Simulation summary

gas-phase reaction SiH(NMe2)3 + HF → SiHF(NMe2)2 + HNMe2; transition-state theory on CCSD(T)//PBE0-D3(BJ) (remark: not checked against measurements; the barrier from the reactants' complex may be much higher); log10(k′/s⁻¹), with k′ the pseudo-first-order rate constant at 100 Pa co-reactant and 200 °C 1.0; log10(k′/s⁻¹), with k′ the pseudo-first-order rate constant at 100 Pa co-reactant and 300 °C 1.3; log10(k′/s⁻¹), with k′ the pseudo-first-order rate constant at 100 Pa co-reactant and 400 °C 1.4
gas-phase reaction Ga(NMe2)3 + H2O → Ga(NMe2)2(OH) + HNMe2; transition-state theory on r2SCAN-D4//PBE0-D3(BJ) (remark: not checked against measurements; the saddle lies below the separated products; the reactants first form a complex; the barrier from the reactants' complex may be much higher); log10(k′/s⁻¹), with k′ the pseudo-first-order rate constant at 100 Pa co-reactant and 200 °C 5.7; log10(k′/s⁻¹), with k′ the pseudo-first-order rate constant at 100 Pa co-reactant and 300 °C 5.1; log10(k′/s⁻¹), with k′ the pseudo-first-order rate constant at 100 Pa co-reactant and 400 °C 4.8
gas-phase reaction MoO2(tBu-amd)2 + NH3 → MoO2(NH2)(tBu-amd) + HtBu-amd, tBu-amd: N,N'-di-tert-butylacetamidinato; transition-state theory on PBE0-D3(BJ) (remark: not checked against measurements; the barrier from the reactants' complex may be much higher); log10(k′/s⁻¹), with k′ the pseudo-first-order rate constant at 100 Pa co-reactant and 200 °C -6.4; log10(k′/s⁻¹), with k′ the pseudo-first-order rate constant at 100 Pa co-reactant and 300 °C -5.0; log10(k′/s⁻¹), with k′ the pseudo-first-order rate constant at 100 Pa co-reactant and 400 °C -4.0
gas-phase reaction HfCp(NMe2)3 + NH3 → Hf(NH2)(NMe2)3 + CpH; transition-state theory on CCSD(T)//PBE0-D3(BJ) (remark: not checked against measurements; the barrier from the reactants' complex may be much higher); log10(k′/s⁻¹), with k′ the pseudo-first-order rate constant at 100 Pa co-reactant and 200 °C -12.1; log10(k′/s⁻¹), with k′ the pseudo-first-order rate constant at 100 Pa co-reactant and 300 °C -9.6; log10(k′/s⁻¹), with k′ the pseudo-first-order rate constant at 100 Pa co-reactant and 400 °C -7.8
the gas-phase reaction RuF3 + NH3 → RuF2(NH2) + HF; transition-state theory on PBE0-D3(BJ) (remark: not checked against measurements; the saddle lies below the separated products; a ground state's spin is unsure; the reactants first form a complex; the products need a change of spin; the barrier from the reactants' complex may be much higher; at the collision or kT/h limit); log10(k′/s⁻¹), with k′ the pseudo-first-order rate constant at 100 Pa co-reactant and 200 °C 7.0
gas-phase reaction MoOBr4 + SiH4 → Mo(O)HBr3 + SiH3Br; transition-state theory on PBE0-D3(BJ) (remark: not checked against measurements); log10(k′/s⁻¹), with k′ the pseudo-first-order rate constant at 100 Pa co-reactant and 200 °C -5.6; log10(k′/s⁻¹), with k′ the pseudo-first-order rate constant at 100 Pa co-reactant and 300 °C -4.2; log10(k′/s⁻¹), with k′ the pseudo-first-order rate constant at 100 Pa co-reactant and 400 °C -3.1
gas-phase reaction Ni(dmap)2 + H2O → Ni(OH)(dmap) + Hdmap, dmap: 1-dimethylamino-2-propoxo; transition-state theory on ωB97M(2)//PBE0-D3(BJ) (remark: not checked against measurements; the saddle lies below the separated products; far from the other functionals; a ground state's spin is unsure; the products need a change of spin; the barrier from the reactants' complex may be much higher); log10(k′/s⁻¹), with k′ the pseudo-first-order rate constant at 100 Pa co-reactant and 200 °C -5.8; log10(k′/s⁻¹), with k′ the pseudo-first-order rate constant at 100 Pa co-reactant and 300 °C -4.3; log10(k′/s⁻¹), with k′ the pseudo-first-order rate constant at 100 Pa co-reactant and 400 °C -3.3
gas-phase reaction ReF6 + NH3 → ReF5(NH2) + HF; transition-state theory on ωB97M-V//PBE0-D3(BJ) (remark: not checked against measurements; spin-orbit coupling is treated only roughly; the barrier from the reactants' complex may be much higher); log10(k′/s⁻¹), with k′ the pseudo-first-order rate constant at 100 Pa co-reactant and 200 °C -5.1; log10(k′/s⁻¹), with k′ the pseudo-first-order rate constant at 100 Pa co-reactant and 300 °C -3.8; log10(k′/s⁻¹), with k′ the pseudo-first-order rate constant at 100 Pa co-reactant and 400 °C -2.9
the gas-phase reaction InEt3 + H2O → InEt2(OH) + C2H6; transition-state theory on CCSD(T)//PBE0-D3(BJ) (remark: not checked against measurements; the barrier from the reactants' complex may be much higher); log10(k′/s⁻¹), with k′ the pseudo-first-order rate constant at 100 Pa co-reactant and 200 °C -2.1; log10(k′/s⁻¹), with k′ the pseudo-first-order rate constant at 100 Pa co-reactant and 300 °C -1.3; log10(k′/s⁻¹), with k′ the pseudo-first-order rate constant at 100 Pa co-reactant and 400 °C -0.7
the gas-phase reaction WF5 + SiH4 → WHF4 + SiH3F; transition-state theory on r2SCAN-D4//PBE0-D3(BJ) (remark: not checked against measurements); log10(k′/s⁻¹), with k′ the pseudo-first-order rate constant at 100 Pa co-reactant and 200 °C -1.2; log10(k′/s⁻¹), with k′ the pseudo-first-order rate constant at 100 Pa co-reactant and 300 °C -0.6; log10(k′/s⁻¹), with k′ the pseudo-first-order rate constant at 100 Pa co-reactant and 400 °C -0.2
gas-phase reaction Ga(NEt2)3 + HF → GaF(NEt2)2 + HNEt2; transition-state theory on r2SCAN-D4//PBE0-D3(BJ) (remark: not checked against measurements; the reactants first form a complex; the barrier from the reactants' complex may be much higher; at the collision or kT/h limit); log10(k′/s⁻¹), with k′ the pseudo-first-order rate constant at 100 Pa co-reactant and 300 °C 6.9
gas-phase reaction Ge(OtBu)4 + H2O → Ge(OH)(OtBu)3 + tBuOH; transition-state theory on ωB97M-V//PBE0-D3(BJ) (remark: not checked against measurements; the barrier from the reactants' complex may be much higher); log10(k′/s⁻¹), with k′ the pseudo-first-order rate constant at 100 Pa co-reactant and 200 °C -7.3; log10(k′/s⁻¹), with k′ the pseudo-first-order rate constant at 100 Pa co-reactant and 300 °C -5.6; log10(k′/s⁻¹), with k′ the pseudo-first-order rate constant at 100 Pa co-reactant and 400 °C -4.4
the gas-phase reaction CoCl2(tmeda) + HF → CoFCl(tmeda) + HCl, tmeda: tetramethylethylenediamine; transition-state theory on PBE0-D3(BJ) (remark: not checked against measurements; the saddle lies below the separated products; the barrier from the reactants' complex may be much higher); log10(k′/s⁻¹), with k′ the pseudo-first-order rate constant at 100 Pa co-reactant and 200 °C 1.3; log10(k′/s⁻¹), with k′ the pseudo-first-order rate constant at 100 Pa co-reactant and 300 °C 1.4; log10(k′/s⁻¹), with k′ the pseudo-first-order rate constant at 100 Pa co-reactant and 400 °C 1.6
gas-phase reaction Zr(NMe2)4 + HF → ZrF(NMe2)3 + HNMe2; transition-state theory on PBE0-D3(BJ) (remark: not checked against measurements; the reactants first form a complex; the barrier from the reactants' complex may be much higher; at the collision or kT/h limit); log10(k′/s⁻¹), with k′ the pseudo-first-order rate constant at 100 Pa co-reactant and 300 °C 6.9
gas-phase reaction SiBr4 + H2O → SiBr3(OH) + HBr; transition-state theory on PBE0-D3(BJ) (remark: not checked against measurements; the barrier from the reactants' complex may be much higher); log10(k′/s⁻¹), with k′ the pseudo-first-order rate constant at 100 Pa co-reactant and 200 °C -5.4; log10(k′/s⁻¹), with k′ the pseudo-first-order rate constant at 100 Pa co-reactant and 300 °C -3.9; log10(k′/s⁻¹), with k′ the pseudo-first-order rate constant at 100 Pa co-reactant and 400 °C -2.8
gas-phase reaction Ta(NtBu)(NMe2)3 + H2 → Ta(NtBu)H(NMe2)2 + HNMe2; transition-state theory on ωB97M(2)//PBE0-D3(BJ) (remark: not checked against measurements); log10(k′/s⁻¹), with k′ the pseudo-first-order rate constant at 100 Pa co-reactant and 200 °C -7.6; log10(k′/s⁻¹), with k′ the pseudo-first-order rate constant at 100 Pa co-reactant and 300 °C -5.6; log10(k′/s⁻¹), with k′ the pseudo-first-order rate constant at 100 Pa co-reactant and 400 °C -4.1
gas-phase reaction Mo(EtCp)(CO)2(NO) + H2 → MoH(CO)2(NO) + EtCpH; transition-state theory on ωB97M-V//PBE0-D3(BJ) (remark: not checked against measurements; the saddle lies below the separated products; oxidative addition wasn't searched); log10(k′/s⁻¹), with k′ the pseudo-first-order rate constant at 100 Pa co-reactant and 200 °C -23.4; log10(k′/s⁻¹), with k′ the pseudo-first-order rate constant at 100 Pa co-reactant and 300 °C -18.6; log10(k′/s⁻¹), with k′ the pseudo-first-order rate constant at 100 Pa co-reactant and 400 °C -15.3
gas-phase reaction HfH4 + H2S → HfH3(SH) + H2; transition-state theory on ωB97M-V//PBE0-D3(BJ) (remark: not checked against measurements; the reactants first form a complex; the barrier from the reactants' complex may be much higher); log10(k′/s⁻¹), with k′ the pseudo-first-order rate constant at 100 Pa co-reactant and 200 °C 6.4; log10(k′/s⁻¹), with k′ the pseudo-first-order rate constant at 100 Pa co-reactant and 300 °C 6.0; log10(k′/s⁻¹), with k′ the pseudo-first-order rate constant at 100 Pa co-reactant and 400 °C 5.8
gas-phase reaction SiHCl3 + HF → SiHFCl2 + HCl; transition-state theory on r2SCAN-D4//PBE0-D3(BJ) (remark: not checked against measurements; the barrier from the reactants' complex may be much higher); log10(k′/s⁻¹), with k′ the pseudo-first-order rate constant at 100 Pa co-reactant and 200 °C -7.2; log10(k′/s⁻¹), with k′ the pseudo-first-order rate constant at 100 Pa co-reactant and 300 °C -5.4; log10(k′/s⁻¹), with k′ the pseudo-first-order rate constant at 100 Pa co-reactant and 400 °C -4.1
gas-phase reaction Co(acac)(cod) + H2 → CoH(cod) + Hacac, acac: acetylacetonato, cod: 1,5-cyclooctadiene; transition-state theory on r2SCAN-D4//PBE0-D3(BJ) (remark: not checked against measurements; the saddle lies below the separated products; a ground state's spin is unsure; oxidative addition wasn't searched); log10(k′/s⁻¹), with k′ the pseudo-first-order rate constant at 100 Pa co-reactant and 200 °C -10.2; log10(k′/s⁻¹), with k′ the pseudo-first-order rate constant at 100 Pa co-reactant and 300 °C -6.5; log10(k′/s⁻¹), with k′ the pseudo-first-order rate constant at 100 Pa co-reactant and 400 °C -3.9
gas-phase reaction Ni(dmap)2 + HF → NiF(dmap) + Hdmap, dmap: 1-dimethylamino-2-propoxo; transition-state theory on r2SCAN-D4//PBE0-D3(BJ) (remark: not checked against measurements; the saddle lies below the separated products; a ground state's spin is unsure; the reactants first form a complex; the products need a change of spin; the barrier from the reactants' complex may be much higher); log10(k′/s⁻¹), with k′ the pseudo-first-order rate constant at 100 Pa co-reactant and 200 °C 5.3; log10(k′/s⁻¹), with k′ the pseudo-first-order rate constant at 100 Pa co-reactant and 300 °C 5.2; log10(k′/s⁻¹), with k′ the pseudo-first-order rate constant at 100 Pa co-reactant and 400 °C 4.8
gas-phase reaction TeF2 + NH3 → TeF(NH2) + HF; transition-state theory on CCSD(T)//PBE0-D3(BJ) (remark: not checked against measurements; the barrier from the reactants' complex may be much higher); log10(k′/s⁻¹), with k′ the pseudo-first-order rate constant at 100 Pa co-reactant and 200 °C -5.0; log10(k′/s⁻¹), with k′ the pseudo-first-order rate constant at 100 Pa co-reactant and 300 °C -3.7; log10(k′/s⁻¹), with k′ the pseudo-first-order rate constant at 100 Pa co-reactant and 400 °C -2.8
gas-phase reaction MoO2Cl2 + H2O → MoO2Cl(OH) + HCl; transition-state theory on r2SCAN-D4//PBE0-D3(BJ) (remark: not checked against measurements; the barrier from the reactants' complex may be much higher); log10(k′/s⁻¹), with k′ the pseudo-first-order rate constant at 100 Pa co-reactant and 200 °C -1.7; log10(k′/s⁻¹), with k′ the pseudo-first-order rate constant at 100 Pa co-reactant and 300 °C -0.9; log10(k′/s⁻¹), with k′ the pseudo-first-order rate constant at 100 Pa co-reactant and 400 °C -0.3
gas-phase reaction P(OMe)3 + NH3 → P(NH2)(OMe)2 + MeOH; transition-state theory on CCSD(T)//PBE0-D3(BJ) (remark: not checked against measurements; the barrier from the reactants' complex may be much higher); log10(k′/s⁻¹), with k′ the pseudo-first-order rate constant at 100 Pa co-reactant and 200 °C -20.6; log10(k′/s⁻¹), with k′ the pseudo-first-order rate constant at 100 Pa co-reactant and 300 °C -16.7; log10(k′/s⁻¹), with k′ the pseudo-first-order rate constant at 100 Pa co-reactant and 400 °C -13.9